DFT results

- In-Ga-O in the amorphous phase (In:Ga at. ratio 3:1), O atom (neighbours Ga at 1.91 Å (which has 4 O), Ga at 2.03 Å (5 O), In at 2.31 Å (6 O), In at 2.34 Å (5 O); 2.53 Å from the defect) at an O vacancy holding one H (charge +1; as H on metal; the missing O was bonded to 3 In and 1 Ga; nearest metals In at 2.0 Å, In at 2.1 Å, Ga at 2.1 Å, In at 2.7 Å and Ga at 3.7 Å): HSE06 ΔSCF on r2SCAN geometries (remark: not checked against measurements; a learned potential made the glass; without the cell's charged background, about 0.2 eV higher per unit of positive charge) O 1s core-level binding energy shift relative to the O average in the defect-free film 0.51 eV